First-principles data

We ran MACE-MPA-0 (machine-learned potential) on the SiO2 (100) surface in Pna2_1 (5.1 Å thick film) and found that its surface energy per unit area is 0.69 J/m^2. Experimentally, SiO2 (phase not stated) has a mean surface energy of 0.287 J/m² (surface free energy in vacuo).
When the Al3Ag (111) surface in Pm-3m (18.8 Å thick film) is calculated with RPBE (remark: doubtful: it includes the strain energy of another functional's geometry), the surface energy per unit area is 0.52 J/m^2.
When the (010) surface of HfTiO4 in Pc (10.5 Å film) is calculated with DFT-PBEsol, the surface energy per unit area is 0.78 J/m^2.
When the Mg3Zn2O5 (100) surface in C2/m (17.1 Å thick film) is calculated with rigid-ion Morse (force field), the surface energy per unit area is 2.78 J/m^2.
When the HfZrO4 (100) surface in Pmmn (7.1 Å thick film) is calculated with DFT-PBE (remark: doubtful: it includes the strain energy of another functional's geometry), the surface energy per unit area is 1.06 J/m^2.
We ran DFT-PBE on the (110) surface of Fe2CoNi in P4/mmm (6.8 Å film) (remark: doubtful: it includes the strain energy of another functional's geometry) and found that its surface energy per unit area is 2.49 J/m^2.
We ran SevenNet-l3i5 (machine-learned potential) on the rutile-type VF2 (001) surface (4.9 Å thick film) and found that its surface energy per unit area is 1.02 J/m^2.
We ran DFT-PBEsol on the LaSi2TaO8 (100) surface in I-4m2 (10.3 Å thick film) and found that its surface energy per unit area is 0.50 J/m^2.
When the (110) facet of carobbiite (KF) (9.4 Å thick film) is calculated with DFT-r2SCAN (remark: doubtful: it includes the strain energy of another functional's geometry), the surface energy per unit area is 0.48 J/m^2.
We ran PET-MAD-S 1.6 (machine-learned potential) on the (11-20) surface of TaMoCN in P-6m2 (7.3 Å film) and found that its surface energy per unit area is 2.75 J/m^2.
When the AgSi4 (100) surface in Fmmm (9.8 Å thick film) is calculated with SCC-DFTB (tight binding), the surface energy per unit area is 0.47 J/m^2.
When the Co (001) surface in Fm-3m (3.5 Å thick film) is calculated with CHGNet 0.3.0 (machine-learned potential), the surface energy per unit area is 1.64 J/m^2. In the lab, Co (Fm-3m) shows a mean surface energy of 2.282 J/m² (high temperature, near melting point).
We ran DFT-PBE on the (110) surface of SnIrO4 in I41md (9.3 Å film) (remark: doubtful: it includes the strain energy of another functional's geometry) and found that its surface energy per unit area is 1.28 J/m^2.
When the tetragonal rutile SnO2 (001) surface (8.0 Å thick film) is calculated with PET-OMat-S (machine-learned potential), the surface energy per unit area is 1.85 J/m^2.
When the (0001) surface of WCoAl in P3112 (10.7 Å film) is calculated with DFT (LDA), the surface energy per unit area is 2.08 J/m^2.
When the β-Sn (110) surface (16.5 Å thick film) is calculated with RPBE, the surface energy per unit area is 0.40 J/m^2. In the lab, Sn (I41/amd) shows a mean surface energy of 0.68 J/m² (solid at melting point).